{"formula": "AlH3(N(CH3)3)* → AlH2(N(CH3)3)* + H* on Ru(0001) precovered with 9.8 O per nm²", "case": "1.02 nm² of surface per periodic cell", "xc": "harmonic transition-state theory on rev-vdW-DF2", "remark": "this method missed its lab check on clean surfaces' barriers; the layer rearranges into a higher form than its reference, and a lower one may exist; any barrier to entering the layer is left out; may be too fast, as any rise to the separated fragments isn't counted", "log10 of the reaction probability per collision from the gas (300 °C, if the layer doesn't block it)": 0.0}
{"formula": "the reaction CH3CH2OH* → CH3CHOH* + H* on Mo(110) precovered with 10.7 CO per nm²", "case": "1.12 nm² cell", "xc": "harmonic transition-state theory on RPBE//rev-vdW-DF2", "log10 of the reaction probability per collision from the gas (300 °C, if the layer doesn't block it)": -29.4}
{"formula": "reaction SiHCl3* → SiCl3* + H* on Si-terminated PtSi(011) (axes b < a < c) precovered with 3.8 CH3 per nm²", "case": "1.58 nm² of surface per periodic cell", "xc": "harmonic transition-state theory on RPBE//rev-vdW-DF2", "remark": "may be too fast, as any rise to the separated fragments isn't counted", "log10 of the reaction probability per collision from the gas (300 °C, if the layer doesn't block it)": -8.3}
{"formula": "reaction Si3H8* → SiH3SiH2* + SiH3* on Ru/Si-terminated CsCl-type RuSi(110) precovered with 7.2 Cl per nm²", "case": "0.97 nm² of surface per periodic cell", "xc": "harmonic transition-state theory on rev-vdW-DF2", "remark": "this method missed its lab check on clean surfaces' barriers; the surface itself rearranges; the layer rearranges into a higher form than its reference, and a lower one may exist; any barrier to entering the layer is left out; only an estimate, as no saddle converged", "log10 of the reaction probability per collision from the gas (300 °C, if the layer doesn't block it)": 0.0}
{"formula": "HCHO* dissociation to HCO* and H* on the Rh(111) surface at a Cp precoverage of 1.9 nm⁻²", "case": "1.57 nm² of surface per periodic cell", "xc": "harmonic transition-state theory on r2SCAN+rVV10//rev-vdW-DF2", "remark": "the same calculation in rev-vdW-DF2 missed its lab check on clean surfaces' barriers; any barrier to entering the layer is left out; the slab's lower magnetic state isn't used", "log10 of the reaction probability per collision from the gas (300 °C, if the layer doesn't block it)": 0.0}
{"formula": "reaction Ir(hfac)(CO)2* → Ir(CO)2* + hfac* on Ir(111) precovered with 7.4 Si per nm²", "case": "1.61 nm² cell, hfac: hexafluoroacetylacetonate", "xc": "harmonic transition-state theory on r2SCAN+rVV10//rev-vdW-DF2", "remark": "the same calculation in rev-vdW-DF2 missed its lab check on clean surfaces' barriers; only an estimate, as no saddle converged; may be too fast, as any rise to the separated fragments isn't counted", "log10 of the reaction probability per collision from the gas (300 °C)": 0.0}
{"formula": "reaction Ti(N(CH3)2)3(Cp)* → Ti(cyclo[CCHCHCHCH])(N(CH3)2)3* + H* on Si/Ti-terminated C54-TiSi2(131) (axes a < b < c)", "xc": "harmonic transition-state theory on r2SCAN+rVV10//rev-vdW-DF2", "remark": "the same calculation in rev-vdW-DF2 missed its lab check on barriers; the barrier may be too low, as DFT didn't follow the whole path", "log10 of the reaction probability per collision from the gas (300 °C)": 0.0}
{"formula": "reaction Ni(iPr-amd)2* → Ni(CH3CH(CH2)NC(CH3)NCH(CH3)CH3)(iPr-amd)* + H* on Al/Ni-terminated NiAl(110) precovered with 0.6 iPr-amd per nm²", "case": "1.64 nm² cell, iPr-amd: N,N'-diisopropylacetamidinate", "xc": "harmonic transition-state theory on optB88-vdW//rev-vdW-DF2", "remark": "the same calculation in rev-vdW-DF2 missed its lab check on clean surfaces' barriers; any barrier to entering the layer is left out; may be too fast, as any rise to the separated fragments isn't counted", "log10 of the reaction probability per collision from the gas (300 °C, if the layer doesn't block it)": -0.1}
{"formula": "surface reaction SiH2I2* → SiH2I* + I* on silicon-terminated NbSi2(10-12) precovered with 3.9 N(CH3)2/nm²", "case": "1.53 nm² of surface per periodic cell", "xc": "harmonic transition-state theory on rev-vdW-DF2", "remark": "this method missed its lab check on clean surfaces' barriers; the layer rearranges into a higher form than its reference, and a lower one may exist; any barrier to entering the layer is left out; only an estimate, as no saddle converged", "log10 of the reaction probability per collision from the gas (300 °C, if the layer doesn't block it)": -8.0}
{"formula": "surface reaction SiHCl3* → SiHCl2* + Cl* on silicon-terminated Mo3Si(110) precovered with 3.7 N(CH3)2/nm²", "case": "1.35 nm² of surface per periodic cell", "xc": "harmonic transition-state theory on RPBE//rev-vdW-DF2", "remark": "the barrier may be too high, as the path starts above the reactants' lowest state; the search may have missed a lower arrangement of the layer; a lower path may have been missed; DFT didn't follow the whole path", "log10 of the reaction probability per collision from the gas (300 °C, if the layer doesn't block it)": -26.1}
{"formula": "surface step SiHCl3* → SiHCl2* + Cl* on the Ni termination of δ-Ni2Si(100) (cell axes b < a < c) covered beforehand with 5.7 CO per nm²", "case": "1.05 nm² of surface per periodic cell", "xc": "harmonic transition-state theory on rev-vdW-DF2", "remark": "this method missed its lab check on clean surfaces' barriers; the saddle has no imaginary mode on a rigid slab; the layer rearranges into a higher form than its reference, and a lower one may exist; the barrier may be too low, as DFT didn't follow the whole path", "log10 of the reaction probability per collision from the gas (300 °C, if the layer doesn't block it)": -3.6}
{"formula": "Br loss from MoBr4* to form MoBr3* and Br* on the Si-terminated (112) facet of tetragonal-phase MoSi2 already carrying 16.9 Si adatoms per nm²", "case": "1.24 nm² of surface per periodic cell", "xc": "harmonic transition-state theory on rev-vdW-DF2", "remark": "this method missed its lab check on clean surfaces' barriers; the layer has a lower arrangement that the search missed; the saddle has no imaginary mode on a rigid slab; the surface itself rearranges; counts from the reactant's rearranged layer; may be too fast, as any rise to the separated fragments isn't counted", "log10 of the reaction probability per collision from the gas (300 °C)": 0.0}
{"formula": "Ta(CH3)3Cl2* → Ta(CH3)3Cl* + Cl* step on Al3Ta(110) with Al termination and 7.2 Cl per nm² preadsorbed", "case": "1.4 nm² of surface per periodic cell", "xc": "harmonic transition-state theory on r2SCAN+rVV10//rev-vdW-DF2", "remark": "the same calculation in rev-vdW-DF2 missed its lab check on clean surfaces' barriers; the layer has a lower arrangement that the search missed; the barrier may be far too high, as the path may not begin at the reactant's lowest pose; the surface itself rearranges; counts from the reactant's rearranged layer; may include a further rebuilding of the surface; only an estimate, as no saddle converged; may be too fast, as any rise to the separated fragments isn't counted", "log10 of the reaction probability per collision from the gas (300 °C, if the layer doesn't block it)": -13.1}
{"formula": "reaction H2* → 2 H* on Si-terminated CoSi2(111) precovered with 9.9 Cl per nm²", "case": "1.12 nm² of surface per periodic cell", "xc": "harmonic transition-state theory on optB88-vdW//rev-vdW-DF2", "remark": "the same calculation in rev-vdW-DF2 missed its lab check on clean surfaces' barriers; the layer has a lower arrangement that the search missed; the barrier may be too high, as the path starts above the reactants' lowest state; the surface itself rearranges; counts from the reactant's rearranged layer; the top may be too high, as its layer is in a higher form than the reactant's; may include a further rebuilding of the surface; DFT didn't follow the whole path", "log10 of the reaction probability per collision from the gas (300 °C, if the layer doesn't block it)": -14.8}
{"formula": "the reaction Al(C2H5)3* → Al(C2H5)2* + C2H5* on Al-terminated γ-TiAl(110) precovered with 2.9 CH3CH(CH3)O per nm²", "case": "1.37 nm² cell", "xc": "harmonic transition-state theory on r2SCAN+rVV10//rev-vdW-DF2", "remark": "the same calculation in rev-vdW-DF2 missed its lab check on clean surfaces' barriers; the saddle has no imaginary mode on a rigid slab; any barrier to entering the layer is left out; the slab's lower magnetic state isn't used; may be too fast, as any rise to the separated fragments isn't counted", "log10 of the reaction probability per collision from the gas (300 °C, if the layer doesn't block it)": 0.0}
{"formula": "H loss from Si3H8* to form SiH3SiHSiH3* and H* on the Si-terminated (112) facet of tetragonal-phase WSi2 already carrying 14.5 Si adatoms per nm²", "case": "1.24 nm² of surface per periodic cell", "xc": "harmonic transition-state theory on optB88-vdW//rev-vdW-DF2", "remark": "the same calculation in rev-vdW-DF2 missed its lab check on clean surfaces' barriers; the surface itself rearranges; the layer rearranges into a lower form than its reference; the search may have missed a lower arrangement of the layer", "log10 of the reaction probability per collision from the gas (300 °C)": -0.1}
{"formula": "surface step Al(CH3)2Cl(ads) → Al(CH3)Cl(ads) + CH3(ads) on Al/Co-terminated CoAl(110) with a preadsorbed Cl coverage of 6.6 nm⁻²", "case": "0.91 nm² of surface per periodic cell", "xc": "harmonic transition-state theory on optB88-vdW//rev-vdW-DF2", "remark": "the same calculation in rev-vdW-DF2 missed its lab check on clean surfaces' barriers; the program warned about an electronic state; the layer rearranges into a higher form than its reference, and a lower one may exist; any barrier to entering the layer is left out; may be too fast, as any rise to the separated fragments isn't counted", "log10 of the reaction probability per collision from the gas (300 °C, if the layer doesn't block it)": -6.6}